Calculated properties

non-crystalline Ga-Zn oxide of metal composition Ga:Zn = 2:1, Zn atom (neighbours O at 1.89, 1.94 and 1.97 Å; H at 1.75 and 1.83 Å; nearest metal Ga at 2.73 Å; 1.75 Å from the defect) at an O vacancy holding two H (charge +1; as two H on metals; the missing O was bonded to 2 Ga and 1 Zn; nearest metals Zn at 1.8 Å, Ga at 1.9 Å, Ga at 2.2 Å, Ga at 3.0 Å and Ga at 3.3 Å) by DFT-r2SCAN (remark: a learned potential made the glass; the structure isn't a minimum in HSE06; this form is never the stable one in HSE06) -> net s spin on the atom (in its PAW sphere) -0.010 electrons, net p spin on the atom (in its PAW sphere) -0.008 electrons, net d spin on the atom (in its PAW sphere) 0.065 electrons
adsorbate-free hexagonal La₂O₃(0001) surface, reaction La* + Al(CH3)3(g) → [1 Al in La's place]* + La(CH3)3(g) at a top La atom (originally bonded to 6 O), 1.20 nm² surface cell by ωB97M-V//r2SCAN+rVV10 (remark: not checked against measurements) -> reaction energy of the conversion 4.20 eV
OH-covered SiO₂ (0001) surface (α-quartz model) with 9.7 silanediol-type hydroxyls per nm², counted as OH, etch step (*O)2SiF(OH) + HF(g) + H2O(g) → (*O)SiF2(OH) + *OH + H2O(g) (HF breaking the Si-O back bond, with H2O as the proton's relay), 1.44 nm² surface cell by ωB97M-V//r2SCAN+rVV10 with a CCSD(T) cluster correction (remark: r2SCAN+rVV10 missed its lab check on barriers; a higher saddle may lie on the way; the saddle covers only a later part of the step; the saddle covers only part of the step) -> reverse barrier (from the adsorbed products) 0.74 eV
amorphous 3:1:1 indium-gallium-zinc oxide, O atom (bonded to 3 In; 3.05 Å from the defect) at interstitial H (charge -1; as H on metal; nearest metals In at 1.9 Å, In at 2.0 Å, In at 2.7 Å, Zn at 2.9 Å and In at 3.2 Å) by LAK on r2SCAN geometries (remark: such values missed their lab check; a learned potential made the glass; usually not the lowest form at this charge; includes a lasting rearrangement of the glass) -> quadrupole coupling C_Q of ¹⁷O 4.96 MHz
Si(100)-(2×1), with one OH and one H on each dimer, and every OH on the same side of the row versus methylated amorphous SiO2 (a model of SiOCH), with 2.8 Si-CH3 and 1.4 OH per nm², initial uptake of bis(ethylcyclopentadienyl)ruthenium after the inhibitor (dimethylamino)trimethylsilane (100 Pa; a layer with a one-molecule gap in each cell wherever it stays, which leaves SiOCH with none), precursor partial pressure 10 Pa by transition-state theory on rev-vdW-DF2//r2SCAN+rVV10 (no better than guessing on published processes) (remark: this method missed its lab check on sticking probabilities; first steps on ideal surfaces, not a film's selectivity; one patch of a glass that a learned potential made; the limits are for a further step that takes 1 s or no time; the slab may have a lower form; this approach missed its lab check on selectivity; uptake on SiOCH may be too high) -> lower limit of log10 of the uptake rate on hydroxylated Si over that on SiOCH (150 °C) -20.0, upper limit of log10 of the uptake rate on hydroxylated Si over that on SiOCH (150 °C) -17.1
vacuum-separated ZrO₂ (111) slab containing 5 cation planes and constructed from the non-centrosymmetric orthorhombic structure (space group Pca2_1), c as the polar axis, O exchanged for F on the negative surface and F⁻ adsorbed on the positive surface, 1 of each per 1×2 cell of area 92 Å² by r2SCAN+rVV10 (remark: not checked against measurements; the k-mesh can miss a band edge) -> electron affinity (from the bulk band edge, polarization's positive face) 2.77 eV, electron affinity (from the bulk band edge, polarization's negative face) 3.30 eV
gas-phase dissociative ionization e⁻ + InEtCl2 → InCl2⁺ + C2H5 + 2 e⁻ by r2SCAN-D4//ωB97X-D3(BJ) (remark: not checked against measurements) -> thermochemical threshold energy at 0 K 10.44 eV
gaseous AlMe2(StBu) by PBE0-D3(BJ) -> Al-C distance (centre to ligand) 1.955 Å, Al-S distance (centre to ligand) 2.186 Å, intrinsic atomic orbital charge on the central Al 0.98 e, Bader charge on the central Al 2.27 e
amorphous HfO₂ surface with an F coverage of 6.7 nm⁻², reaction Hf* + F* + SiCl4(g) → HfCl* + SiFCl3(g) at a top Hf atom (originally bonded to 5 F and 1 O), 1.19 nm² surface cell by HSE06-D3(BJ)//r2SCAN+rVV10 (remark: not checked against measurements; one patch of a glass that a learned potential made; the surface is metastable, as it has a lower form) -> reaction energy of the ligand's uptake -0.38 eV
bare Ru(0001), reaction MoCl5 → MoCl5* (between the inhibitors) at a full inhibitor layer of ethanol (bound by EtOH → C2H5O* + ½ H2; 5.7 per nm²), 1.57 nm² cell by optB88-vdW//r2SCAN+rVV10 (remark: not checked against measurements; the inhibitors move aside, over an unknown barrier; the top may be a constrained point on the way into the layer) -> transition-state energy (relative to the separated reactants) -1.31 eV
RhSi [Pnma], (010) surface, axes: 5.6 × 3.1 × 6.4 Å by optB88-vdW//rev-vdW-DF2 (remark: not checked against measurements) -> surface energy 1.86 J/m²
Ni₂Si (dinickel silicide) [Pnma], vacancies created by randomly removing Ni atoms, 5% of Ni sites, equivalent to 3.1 per 100 total lattice sites by r2SCAN on PBEsol geometries -> density of states at the Fermi level 0.44 states/(eV atom)
gaseous Rh(cod)Cp, 10 Pa in 100 Pa of N2, cod: 1,5-cyclooctadiene by unimolecular rate theory on CCSD(T)//PBE0-D3(BJ) (remark: the same calculation in ωB97M-V missed its lab check on main-group rates; faster routes may be missing; the fastest channel needs a change of spin, so may be far slower) -> log10 of an upper bound on the total one-step unimolecular decomposition rate in s⁻¹ (100 °C) -33.8, log10 of an upper bound on the total one-step unimolecular decomposition rate in s⁻¹ (200 °C) -22.4, log10 of an upper bound on the total one-step unimolecular decomposition rate in s⁻¹ (300 °C) -15.0, log10 of an upper bound on the total one-step unimolecular decomposition rate in s⁻¹ (400 °C) -9.7, temperature at which an upper bound on the total one-step unimolecular decomposition rate reaches 0.01 s⁻¹ 635 °C
gas-phase reaction GeCl3(NHtBu) → GeCl3 + NHtBu by a collision-limit estimate on CCSD(T)//PBE0-D3(BJ) (remark: not checked against measurements) -> log10 of an upper bound on the high-pressure rate constant in s⁻¹ (200 °C) -17.6, log10 of an upper bound on the high-pressure rate constant in s⁻¹ (300 °C) -11.0, log10 of an upper bound on the high-pressure rate constant in s⁻¹ (400 °C) -6.4
SiGe (F-43m) with Sb on 1.56% of the Ge sites (3.7×10²⁰ cm⁻³), ordered alloy, periodic array of neutral dopants, at the undoped r2SCAN lattice, no spin-orbit coupling by TASK on r2SCAN geometries (remark: not checked against measurements) -> dopant scattering potential for electrons (rms matrix element times cell volume, between states 0.57 Å⁻¹ apart and 0.04 eV from the band edge) 2 eV Å³
amorphous Al2O3 with 7.2 OH per nm², I atom (no bond to the surface; accepting 3 H bonds from O) of reacted SiI4 (split into I3Si (on O) and I (with no bond to the surface)), coverage 0.90 per nm² by PBEsol ΔSCF on r2SCAN+rVV10 geometries (remark: not checked against measurements; one small patch, and a learned potential made the glass; the surface is metastable, as it has a lower form; other products may be lower) -> core-level I 3d5/2 binding-energy shift (relative to I bonded to Si in gaseous SiI4) -2.81 eV
α-gallium oxide [R-3c], Zr_{Ga}, net charge +1 e by DFT-r2SCAN -> displacement of Zr from the lattice site 0.06 Å
amorphous 1:3:2 indium-gallium-zinc oxide, O atom (bonded to 2 Ga and 1 Zn at 1.87 to 1.94 Å), sample 2, generated by quenching, no defect introduced by r2SCAN with semicore states (remark: such values missed their lab check; a learned potential made the glass) -> quadrupole coupling C_Q of ¹⁷O 5.37 MHz
the reaction BH3* → BH2* + H* on Mo(110) precovered with 10.7 F per nm², 1.12 nm² cell by r2SCAN+rVV10//rev-vdW-DF2 (remark: the same calculation in rev-vdW-DF2 missed its lab check on clean surfaces' barriers; the layer rearranges into a higher form than its reference, and a lower one may exist; the layer has a lower arrangement that the search missed) -> activation barrier from the adsorbed reactant 0.11 eV, reverse activation barrier from the separately adsorbed products 0.47 eV
thermal ALD of Ir on Ir(111) from Ir(EtCp)(chd), then O3, doses: 10 Pa for 2 s then 100 Pa for 10 s, with 5 s purges, chd: 1,3-cyclohexadiene by a mean-field microkinetic model on rev-vdW-DF2 (worse than guessing on published processes) (remark: this model missed its lab check; the model has no sink for the precursor's carbon, so any that stays limits growth; no sign that the precursor is stable; saturation is unsure, as dense layers rebuild the surface; rests on which adsorbates are assumed to crowd each other; the precursor may go on decomposing, so the real window may end far lower; the film may be impure; near this end, etching may be this functional's error) -> highest temperature of the ALD window (scanned from 50 to 400 °C) 375 °C
CH₃Cl adsorbed on NiAl(110) exposing both Al and Ni atoms by rev-vdW-DF2 -> shortest bond from adsorbate Cl to surface Al 2.83 Å, C-H bond length within the adsorbate 1.09 Å, C-Cl bond length within the adsorbate 1.80 Å
CH3F adsorbed on TiN(111), with a full layer of NH in the places of the next N, coverage 1.08 per nm², intact by rev-vdW-DF2 (remark: not checked against measurements; an idealized termination) -> adsorption energy (negative if bound) -0.17 eV
Ni3B [Pnma], r2SCAN structure, axes c < a < b by DFT-r2SCAN -> mean Fermi velocity 2.75 ×10⁵ m/s
polar o-phase (Pca21) Hf₀.₅Zr₀.₅O₂ (001) layer between two grounded Si-terminated CoSi₂ (001) contacts, 8 cation planes thick, ordered alloy, fluorite-type CoSi2 strained to fit the film, abrupt single-domain model, polarization counted from cubic fluorite, with 1 O removed for each outermost cation at its top interface, polarized away from the top interface, at the interface that the polarization points away from by r2SCAN+rVV10 (remark: not checked against measurements; the electrode is strained by up to 5.1%) -> distance from the film's outermost cations to the electrode's first plane 2.32 Å, buckling of the electrode's first plane 0.09 Å, Bader charge of the nearer half of the electrode -4.83 e/nm²
L12 scandium trialuminide, orientation-averaged, single crystal, diffuse surface scattering (p = 0) by PBEsol + a Boltzmann size-effect model (remark: not checked against measurements; its bulk resistivity comes from a calculation that missed its lab check) -> thin-film resistivity at 295 K (5 nm thick) 17.6 μΩ cm, thin-film resistivity at 295 K (10 nm thick) 12.3 μΩ cm, thin-film resistivity at 295 K (20 nm thick) 9.31 μΩ cm, thin-film resistivity at 295 K (50 nm thick) 7.38 μΩ cm
amorphous Ga-Zn oxide (Ga:Zn = 1:5), Zn atom (bonded to 4 O at 1.92 to 2.06 Å), defect-free, quenched sample 1 by LAK on r2SCAN geometries (remark: such values missed their lab check; a learned potential made the glass) -> quadrupole coupling C_Q of ⁶⁷Zn 23.9 MHz
cassiterite (tin dioxide), Zn_{Sn}–Nb_{Sn} center, charge -1, atom: O with 1 Nb at 1.87 Å, 1 Sn at 2.05 Å and 1 Zn at 2.32 Å, 1.9 Å from the defect by PBEsol ΔSCF on r2SCAN geometries (remark: such values missed their lab check) -> core-level O 1s binding-energy shift (relative to the perfect crystal) -0.49 eV
pair of bare W(110) and, as its reference, amorphous SiO₂ with 4.1 OH/nm², initial uptake of HfCl4 after the inhibitor pentanenitrile (100 Pa; a full layer wherever it stays), precursor partial pressure 10 Pa by transition-state theory on optB88-vdW//r2SCAN+rVV10 (no better than guessing on published processes) (remark: r2SCAN+rVV10 missed its lab check on sticking probabilities; first steps on ideal surfaces, not a film's selectivity; one patch of a glass that a learned potential made; the limits are for a further step that takes 1 s or no time; the slab has a lower form; this approach missed its lab check on selectivity; uptake on W(110) is rough) -> lower limit of log10 of the uptake rate on W(110) over that on SiO2 (150 °C) -9.6, lower limit of log10 of the uptake rate on W(110) over that on SiO2 (250 °C) -11.2, lower limit of log10 of the uptake rate on W(110) over that on SiO2 (350 °C) -12.2, upper limit of log10 of the uptake rate on W(110) over that on SiO2 (150 °C) -4.0, upper limit of log10 of the uptake rate on W(110) over that on SiO2 (250 °C) -4.3, upper limit of log10 of the uptake rate on W(110) over that on SiO2 (350 °C) -4.3
diamond cubic silicon, Hᵢ–Hᵢ center, charge 0, nearly D2d symmetry, local vibrational mode: the 2nd highest of 4, mainly a rattling of the whole H2 molecule by DFT-r2SCAN -> isotope shift of the harmonic wavenumber (D in place of H at both of the defect's H) -194.0 cm-1, harmonic H/D wavenumber ratio (D in place of H at both of the defect's H) 1.364
non-crystalline In-Ga oxide of metal composition In:Ga = 3:1, O atom (bonded to 3 In and 1 Ga; 3.26 Å from the defect) at an O vacancy (charge 0; the missing O was bonded to 2 In and 1 Ga; nearest metals Ga at 1.6 Å, In at 2.2 Å, In at 2.6 Å, Ga at 3.0 Å and In at 3.6 Å) by DFT-r2SCAN (remark: such values missed their lab check; a learned potential made the glass) -> quadrupole coupling C_Q of ¹⁷O 4.47 MHz, field-gradient asymmetry η 0.58
F-for-O substitution in amorphous In-Ga oxide with 1 In to every 5 Ga, O position with first-shell Ga at 1.85, 1.90, 1.91 Å in the undefected host, EF at the CB minimum, (1/2)F₂ and (1/2)O₂ as energy references by HISS (remark: a learned potential made the glass; not checked against measurements; one site in one model) -> formation energy (charge +1) 1.16 eV, formation energy (charge -1) 0.44 eV
gas-phase reaction IrF6 → IrF5 + F by r2SCAN+rVV10//PBE0-D3(BJ) (remark: not checked against measurements) -> reaction enthalpy at 298 K 366.5 kJ/mol